Computed values

Calculations on a substitutional Er impurity at the Ge site in α-GeTe (R3m, no. 160) with HSE06 yield a shortest Er–Te bond length, q = +1 of 3.04 Å and a displacement of Er from the lattice site in charge state +1 of 0.34 Å.